First-principles data

Calculations on diffusion of the pair of substitutional Cu and a vacancy on Al sites along the coincidence interface of Al3Sc(111) with Ta-terminated WC-type TaN(0001) (lattices matched 1:4 by surface cells, in-plane rotation 0°, TaN lattice strained to fit by -1.6% and -1.6%) with r2SCAN (remark: this method missed its lab check; an idealized interface) yield a migration barrier Em, [10-1] direction of 1.21 eV, a migration barrier Em, [-12-1] direction of 1.21 eV, an excess migration barrier over bulk for the easiest direction of 0.07 eV and a migration barrier in the easiest direction minus the bulk's, plus the segregation energy of 0.66 eV.

With RPBE on r2SCAN geometries, we obtain for Sc migration by the vacancy mechanism in Pd2Si (P-62m) (on Pd's site, paired with a vacancy of Pd) (remark: not checked against measurements; activation energies built on it missed their lab check) a barrier to migration parallel to the (001) plane of 1.06 eV, an upper bound on the 3D migration barrier of 1.76 eV and a highest saddle-point energy for solute jumps, relative to the most stable solute–vacancy pair of 0.89 eV.

Calculations on Li diffusion by exchange with a vacancy in V2AlC (vanadium aluminum carbide) (P63/mmc) (Al-site substitutional–vacancy pair, vacancy also on the Al site) with PBEsol on r2SCAN geometries (remark: not checked against measurements; activation energies built on it missed their lab check) yield a barrier to migration parallel to the (001) plane of 0.84 eV and a highest saddle-point energy for solute jumps, relative to the most stable solute–vacancy pair of 0.80 eV.

With PBEsol on r2SCAN geometries, we obtain for Ir diffusion by exchange with a vacancy in TaSi2 (tantalum disilicide) (P6222) (Si-site substitutional–vacancy pair, vacancy also on the Si site) (remark: not checked against measurements; activation energies built on it missed their lab check) an activation energy for migration in the [001] direction of 0.97 eV, an upper bound on the 3D migration barrier of 1.19 eV and a highest saddle-point energy for solute jumps, relative to the most stable solute–vacancy pair of 0.97 eV.

Calculations on Mn migration by the interstitial mechanism in V2N (P-31m) with RPBE on r2SCAN geometries (remark: not checked against measurements; a lower path may be missing) yield a barrier to migration parallel to the (001) plane of 1.39 eV, an upper bound on the 3D migration barrier of 1.74 eV and a solution energy at the highest saddle point, relative to bulk Mn of 5.04 eV.

Calculations on Zr diffusion by exchange with a vacancy in RhAl (rhodium aluminide) (Pm-3m) (Rh-site substitutional–vacancy pair, vacancy also on the Rh site) with PBEsol on r2SCAN geometries (remark: not checked against measurements; an upper bound; activation energies built on it missed their lab check) yield a migration barrier in all three dimensions of 3.74 eV and a highest saddle-point energy for solute jumps, relative to the most stable solute–vacancy pair of 2.06 eV.

Calculations on Be diffusion by exchange with a vacancy in AuAl2 (purple plague) (Fm-3m) (Al-site substitutional–vacancy pair, vacancy also on the Al site) with RPBE on r2SCAN geometries (remark: not checked against measurements; activation energies built on it missed their lab check) yield a migration barrier in all three dimensions of 0.98 eV and a highest saddle-point energy for solute jumps, relative to the most stable solute–vacancy pair of 0.98 eV.

With r2SCAN, we obtain for diffusion of the pair of substitutional Mg and a vacancy on Si sites along the coincidence interface of tetragonal MoSi2(110) with Ti-terminated TiN(111) (lattices matched 4:9 by surface cells, in-plane rotation 0.1°, TiN lattice strained to fit by 0.9% and 0.6%) (remark: this method missed its lab check; an idealized interface) a migration barrier Em, [-111] direction of 2.09 eV, a migration energy barrier for the in-plane direction perpendicular to [-111] of 2.09 eV and an excess migration barrier over bulk for the easiest direction of 1.23 eV.

With PBEsol on r2SCAN geometries, we obtain for Ir migration by the interstitial mechanism in TiC (Fm-3m) (remark: not checked against measurements) a migration barrier in all three dimensions of 1.66 eV and a solution energy at the highest saddle point, relative to bulk Ir of 9.32 eV.

Calculations on migration of the B interstitial in zinc-blende ZnS (path: the lowest for long-range travel, charge +3) with r2SCAN (remark: not checked against measurements) yield a barrier height for migration of 1.17 eV.

With RPBE on r2SCAN geometries, we obtain for Cr diffusion by exchange with a vacancy in TaN (tantalum nitride) (P-62m) (Ta-site substitutional–vacancy pair, vacancy also on the Ta site) (remark: not checked against measurements; activation energies built on it missed their lab check) a barrier to migration parallel to the (001) plane of 3.88 eV, an upper bound on the 3D migration barrier of 4.55 eV and a highest saddle-point energy for solute jumps, relative to the most stable solute–vacancy pair of 1.74 eV.

Calculations on Mo migration by the interstitial mechanism in 3C-SiC (F-43m) (path: the lowest for long-range travel, charge 0) with HSE06 (remark: not checked against measurements) yield a barrier height for migration of 2.74 eV, a volume of migration, defined as +∂Em/∂p of 1.1 Å3, a biaxial strain sensitivity of the activation energy for migration, (001) plane, tension positive, signed minimum over orientations of -32 meV/%, a highest slope of migration energy vs. tensile biaxial strain in the (001) plane among hop orientations of 0 meV/%, a lowest (signed) strain coefficient of the migration energy among orientations, under uniaxial tension along [110] of -85 meV/% and a maximum strain derivative of the migration barrier over orientations, uniaxial stress along [110] (tensile strain positive) of 51 meV/%.

With PBEsol on r2SCAN geometries, we obtain for migration of the Pd interstitial in Ta (tantalum) (Im-3m) (remark: not checked against measurements; activation energies built on it missed their lab check) a migration barrier in all three dimensions of 0.16 eV.

With HSE06, we obtain for Ti migration by the interstitial mechanism in zinc-blende GaP (F-43m) (path: the lowest for long-range travel, charge +1) (remark: a doubtful electronic state; not checked against measurements) a barrier height for migration of 1.78 eV, a volume of migration, defined as +∂Em/∂p of 10.0 Å3, a biaxial strain sensitivity of the activation energy for migration, (001) plane, tension positive, signed minimum over orientations of -66 meV/%, a highest slope of migration energy vs. tensile biaxial strain in the (001) plane among hop orientations of -56 meV/%, a lowest (signed) strain coefficient of the migration energy among orientations, under uniaxial tension along [110] of -66 meV/% and a maximum strain derivative of the migration barrier over orientations, uniaxial stress along [110] (tensile strain positive) of 11 meV/%.

Calculations on migration of the Fe interstitial in HfN (hafnium nitride) (Fm-3m) with optB86b-vdW on r2SCAN geometries (remark: not checked against measurements) yield a migration barrier in all three dimensions of 0.22 eV, a solution energy at the highest saddle point, relative to bulk Fe of 7.15 eV, a relative energy of the true interstitial configuration, referenced to the most stable configuration with the atom on a host site of 0.00 eV and a direct interstitial hopping barrier (no intermediate substitutional configuration) of 0.22 eV.

Calculations on migration of the K interstitial in cuprite cuprous oxide (path: the lowest for long-range travel, charge +1) with PBEsol (remark: not checked against measurements) yield a barrier height for migration of 0.23 eV.

Calculations on diffusion of the N vacancy along the Σ5 (310)[001] symmetric tilt grain boundary in rock-salt TiN with r2SCAN (remark: not checked against measurements) yield a migration barrier Em, [001] direction of 2.56 eV, a migration barrier Em, [1-30] direction of 2.51 eV, an excess migration barrier over bulk for the easiest direction of -1.27 eV and a migration barrier in the easiest direction minus the bulk's, plus the segregation energy of -1.63 eV.

With optB86b-vdW on r2SCAN geometries, we obtain for W diffusion by exchange with a vacancy in RuSi (ruthenium monosilicide) (Pm-3m) (Ru-site substitutional–vacancy pair, vacancy also on the Ru site) (remark: not checked against measurements; activation energies built on it missed their lab check) a migration barrier in all three dimensions of 3.45 eV and a highest saddle-point energy for solute jumps, relative to the most stable solute–vacancy pair of 3.45 eV.

With RPBE, we obtain for diffusion of the pair of substitutional Ti and a vacancy on Ni sites along the Σ5 (210)[001] symmetric tilt grain boundary in CsCl-type NiAl (remark: not checked against measurements; the defect's lowest form includes an antisite, and might come apart; a path might leave an antisite behind; a lower path may exist) a migration barrier Em, [001] direction of 1.96 eV, a migration barrier Em, [1-20] direction of 2.65 eV, an excess migration barrier over bulk for the easiest direction of -0.51 eV and a migration barrier in the easiest direction minus the bulk's, plus the segregation energy of -1.73 eV.

With r2SCAN, we obtain for Li diffusion by exchange with a vacancy in IrAl (Pm-3m) (Al-site substitutional–vacancy pair, vacancy also on the Al site) (remark: not checked against measurements; the ideal crystal is unstable in this method; an upper bound; activation energies built on it missed their lab check) a migration barrier in all three dimensions of 2.62 eV and a highest saddle-point energy for solute jumps, relative to the most stable solute–vacancy pair of 2.17 eV.

Calculations on Ti diffusion by exchange with a vacancy in RhSi (rhodium silicide) (Pnma) (substitutional on the Rh site, paired with a Rh vacancy, b < a < c setting) with RPBE on r2SCAN geometries (remark: not checked against measurements; an upper bound; activation energies built on it missed their lab check) yield an activation energy for migration in the [010] direction of 2.74 eV, an upper bound on the migration barrier within the (001) plane of 2.77 eV, an upper bound on the 3D migration barrier of 3.00 eV and a highest saddle-point energy for solute jumps, relative to the most stable solute–vacancy pair of 2.74 eV.

Calculations on Zr diffusion by exchange with a vacancy in WSi2 (tungsten disilicide) (I4/mmm) (W-site substitutional–vacancy pair, vacancy also on the W site) with r2SCAN (remark: not checked against measurements; an upper bound; activation energies built on it missed their lab check) yield a barrier to migration parallel to the (001) plane of 7.03 eV, an upper bound on the 3D migration barrier of 9.65 eV and a highest saddle-point energy for solute jumps, relative to the most stable solute–vacancy pair of 4.70 eV.

With RPBE on r2SCAN geometries, we obtain for Ni diffusion by exchange with a vacancy in ZrC (zirconium carbide) (Fm-3m) (Zr-site substitutional–vacancy pair, vacancy also on the Zr site) (remark: not checked against measurements; a lower path may be missing; activation energies built on it missed their lab check) a migration barrier in all three dimensions of 4.57 eV and a highest saddle-point energy for solute jumps, relative to the most stable solute–vacancy pair of 3.62 eV.

Calculations on Na migration by the vacancy mechanism in Re (P63/mmc) (on Re's site, paired with a vacancy of Re) with r2SCAN (remark: not checked against measurements) yield a barrier to migration parallel to the (001) plane of 1.60 eV, an upper bound on the 3D migration barrier of 1.75 eV, a highest saddle-point energy for solute jumps, relative to the most stable solute–vacancy pair of 0.29 eV and an Eb(solute–vacancy), with Eb > 0 for attraction of 0.46 eV.

With PBEsol on r2SCAN geometries, we obtain for Nb diffusion by exchange with a vacancy in Mo3Si (trimolybdenum silicide) (Pm-3n) (Mo-site substitutional–vacancy pair, vacancy also on the Mo site) (remark: not checked against measurements; activation energies built on it missed their lab check) an activation energy for migration in the [100] direction of 3.33 eV, an upper bound on the 3D migration barrier of 3.43 eV and a highest saddle-point energy for solute jumps, relative to the most stable solute–vacancy pair of 0.73 eV.

With PBEsol, we obtain for diffusion of the Ti vacancy along the coincidence interface of C54 TiSi2(001) with Si-terminated 3C-SiC(111) (matched at 3:7 surface cells, rotated by 10.7°, SiC strained by 1.6% and 1%, with a the shortest axis and c the longest) (remark: the same calculation in r2SCAN missed its lab check; an idealized interface) a migration barrier Em, [110] direction of 3.26 eV, a migration energy barrier for the in-plane direction perpendicular to [110] of 2.36 eV, an excess migration barrier over bulk for the easiest direction of -1.49 eV and a migration barrier in the easiest direction minus the bulk's, plus the segregation energy of -3.46 eV.

With r2SCAN, we obtain for diffusion of the pair of substitutional Ti and a vacancy on Cu sites in bulk θ-CuAl2 (remark: not checked against measurements; the defect's lowest form includes an antisite, and might come apart; a path might leave an antisite behind) a migration energy (Em) of 1.20 eV.

With PBEsol, we obtain for migration of the Au interstitial in sinoite (disilicon dinitride oxide) (path: the lowest for long-range travel along one line, charge +1) (remark: not checked against measurements) a barrier height for migration of 0.55 eV, a volume of migration, defined as +∂Em/∂p of 6.3 Å3, a strain derivative of the migration barrier for biaxial strain in the (001) plane (tensile positive) of -109 meV/% and a change in migration barrier per unit tensile strain, uniaxial stress along [100] of -11 meV/%.

With optB86b-vdW on r2SCAN geometries, we obtain for Pd diffusion by exchange with a vacancy in Ta2C (tantalum hemicarbide) (P-3m1) (Ta-site substitutional–vacancy pair, vacancy also on the Ta site) (remark: not checked against measurements; activation energies built on it missed their lab check) a barrier to migration parallel to the (001) plane of 2.98 eV, an upper bound on the 3D migration barrier of 4.82 eV and a highest saddle-point energy for solute jumps, relative to the most stable solute–vacancy pair of 2.48 eV.

Calculations on Nb migration by the vacancy mechanism in ZrB2 (P6/mmm) (on Zr's site, paired with a vacancy of Zr) with optB86b-vdW on r2SCAN geometries (remark: not checked against measurements; activation energies built on it missed their lab check) yield a barrier to migration parallel to the (001) plane of 6.65 eV, an upper bound on the 3D migration barrier of 8.35 eV and a highest saddle-point energy for solute jumps, relative to the most stable solute–vacancy pair of 6.65 eV.

Calculations on migration of the Ge interstitial in Ti2AlC (P63/mmc) with RPBE on r2SCAN geometries (remark: not checked against measurements) yield a barrier to migration parallel to the (001) plane of 0.16 eV, an upper bound on the 3D migration barrier of 7.12 eV and a solution energy at the highest saddle point, relative to bulk Ge of 0.52 eV.

Calculations on La diffusion by exchange with a vacancy in Hf (hafnium) (P63/mmc) (Hf-site substitutional–vacancy pair, vacancy also on the Hf site) with PBEsol on r2SCAN geometries (remark: not checked against measurements) yield a migration barrier in all three dimensions of 1.11 eV, a highest saddle-point energy for solute jumps, relative to the most stable solute–vacancy pair of 0.07 eV and an Eb(solute–vacancy), with Eb > 0 for attraction of 0.48 eV.